[DFT-HSE06] a-InGaZnO4 containing one V_O, average over 3 sites, each O site surrounded by 2 In + 1 Ga (remark: a learned potential made the glass; not checked against measurements; the RPA puts such levels lower in energy; some of its traps are shallow in r2SCAN, and may ionise in a larger cell): (0/2+) CTL below the CBM = 0.03 eV, thermodynamic transition level ε(+2/0) measured downwards from the CBM, after any downhill hop in each charge state = -0.17 eV